Simulation summary

Compound; System; Functional; Remark; Adsorbate net charge from Bader analysis [e]; VL shift upon adsorption [eV]
PH3 on the bare Cu2O(111) surface; coverage 0.81 per nm², intact; r2SCAN+rVV10; "distant slab atoms move, so it may depend on the cell's size; the surface is metastable, as it has a lower form"; 0.22; -0.75